Formula	Symmetry	System	Method	Result
MgCdZnMnTi4O12	P1	-	r2SCAN+U	magnetic moment per atom 0.00 Bohr magnetons per atom
calcite-type ScBO₃	-	-	the study of doping limits (r2SCAN, against HSE06's band edges)	E_pin(p-type) − E_VBM 0.77 eV
NaNi₂O₄	Pc	-	r²SCAN	bulk modulus K 93 GPa
K₂W₂O₇	P2₁/c	-	r²SCAN	modulus of rigidity (G) 32 GPa; modulus of elasticity 82 GPa
Sc2MoO6	P42/mnm	-	r2SCAN+U	mh* along the heaviest direction 2.46 m0; energy separation to the next band at the valence band maximum 0.58 eV; minimum splitting between the top two valence bands near the VBM 0.24 eV; magnitude of the exchange splitting of the valence band edge 0.00 eV
Sc₂ZrN₃	Immm	Bᵢ	r²SCAN	change in total magnetic moment of the cell on adding one B atom 0.00 Bohr magnetons
Hf₈C₂N₃(310) surface	C2/m	-	r²SCAN	surface energy per unit area 2.44 J/m²
BaFe12O19	P63/mmc	-	r2SCAN+U	bulk modulus K 182 GPa